Simulation summary

[r2SCAN+rVV10] 4H-SiC(0001) surface with every top Si atom bearing one H, once 6.1 HF/nm² have been adsorbed, A = 0.98 nm² per surface cell (remark: a rebuilt layer, which a real surface needn't reach; from a provisional projection; on the hexagonally stacked one of this polytype's two terraces): average ICOHP of the intact Si–C back bonds before surface modification (lifted surface Si bonded to 2 added F) = -7.02 eV, average ICOHP of the intact Si–C back bonds after modification for a lifted surface Si atom bonded to 2 added F = -7.24 eV